Computed values

tetragonal CrNi$_{4}$Cu [P4/mmm] by r2SCAN meta-GGA => interband ε2 (0.5 eV) 132, interband ε2 (0.75 eV) 79, interband ε2 (1 eV) 54, interband ε2 (1.25 eV) 40, interband ε2 (1.5 eV) 34, interband ε2 (2 eV) 22
tetragonal Ca$_{2}$AlSi$_{2}$ [P4/mbm] by r2SCAN meta-GGA => interband ε2 (3 eV) 19, interband ε2 (5 eV) 5.5
PuCoCsCl6 [C2, No. 5] by r2SCAN+U => quadrupole coupling size (Co) 79.8 MHz, highest NQR line (Co) 17.1 MHz
Fe2NbSi [Fm-3m] by r2SCAN meta-GGA => log moment slope with log volume 2.87, hydrostatic bulk modulus 197 GPa